Computed values

When an In atom (bonded to 6 O; 3.17 Å from the defect) at an O vacancy (charge +2; the missing O was bonded to 1 In and 3 Zn; nearest metals Zn at 2.0 Å, Zn at 2.1 Å, In at 2.3 Å, Zn at 2.6 Å and In at 3.2 Å) in amorphous InGaZnO4 is calculated with HSE06 on r2SCAN geometries (remark: such values missed their lab check, which had only other elements; a learned potential made the glass), the indium-115 quadrupolar coupling C_Q is -140 MHz.